Simulation summary

GGA-PBEsol predicts that a CuInP2S6-type monolayer of CuBiP2Se6 at the transition state of uniform reversal with its dipole like the polar form's (the polar form is taken with its dipole pointing up, in an applied vertical field D/ε0, positive upward, atoms held fixed) (remark: not checked against measurements) has an energy relative to its polar form at -2 V/nm of 30.42 meV per 10-atom cell, an energy relative to its polar form at -1 V/nm of 33.47 meV per 10-atom cell, an energy relative to its polar form at -0.4 V/nm of 35.35 meV per 10-atom cell, an energy relative to its polar form at 0 V/nm of 36.62 meV per 10-atom cell, an energy relative to its polar form at 0.4 V/nm of 37.90 meV per 10-atom cell and an energy relative to its polar form at 1 V/nm of 39.85 meV per 10-atom cell.